Computed values

Task: estimate the r2SCAN+rVV10//rev-vdW-DF2 result for TiCpCl3 adsorbed on Si-terminated C54-TiSi2(111) precovered with 3.3 (Cp) per nm² (supercell area of 1.82 nm²) (remark: the same calculation in rev-vdW-DF2 missed its lab check on clean surfaces).
Answer: chemisorption or physisorption energy (negative if bound) -0.66 eV

Task: estimate the rev-vdW-DF2 result for MoO2(acac)2 adsorbed on Mo(110) precovered with 1.1 acac per nm² (1.75 nm² cell, acac: acetylacetonate) (remark: this method missed its lab check on clean surfaces; the program warned about an electronic state; the search may have missed a lower arrangement of the layer).
Answer: chemisorption or physisorption energy (negative if bound) -6.25 eV